## Hf2WPd in Cmmm
HSE06 results
calculated electronic band gap: 0.0 eV

## Cd₂PbHgSTe₃ in Pm
LDA results
atomic volume: 34 Å^3/atom

## V₅Ge in Cmmm, pressurized to 5 GPa
HSE06 results
DOS near E_F (about ±0.2 eV): 0.504 states/eV per atom

## YNi₂Al₃ in P6/mmm, in the YPd₂Al₃ lattice
PBEsol results
wavenumber of the lowest-lying optical phonon at the Brillouin zone centre (negative if imaginary): 107.6 cm^-1

## Rb4LiI5 in R-3m
HISS+SOC results
calculated electronic band gap: 4.7 eV

## Ga₃Al₅As₄Bi₄ in R3m
PET-OMAD-S (machine-learned potential) results
Hill shear modulus: 24.02 GPa
isotropic Young's modulus in the Voigt–Reuss–Hill (VRH) scheme: 62.13 GPa
second-order elastic constant C11: 83.05 GPa
second-order elastic constant C12: 32.74 GPa
second-order elastic constant C13: 31.12 GPa
second-order elastic constant C33: 95.63 GPa

## Ta₃Au in Pm3̄n, in the Hf₃Au lattice
rMS-RPBEl results
calculated electronic band gap: 0.0 eV
experiment: unstrained Ta3Au (A15, Pm-3n): band gap = 0 eV (a metal, no gap)

## BaMoAsO₆ in P312
PBEsol results
remark: doubtful
E_form: -2.1 eV/atom

## CaMgS₂ in P4/mmm, +3.6% isotropic strain within the (001) plane
r2SCAN results
strain energy: 22.93 meV/atom
average in-plane stress (tensile positive): 4.600 GPa

## Mg₃Zn₄Se₇ in R3
PBEsol results
bulk elastic modulus: 57 GPa

## SrCuZnGa in R3m
TM results
calculated electronic band gap: 0.0 eV

## AuNiO₂ in R3̄m
PBEsol+DMFT results
maximum long-time d-shell magnetic moment in the paramagnetic phase: 1.576 Bohr magnetons
max. d-shell μ_inst: 1.741 Bohr magnetons
QP mass enhancement: 4.120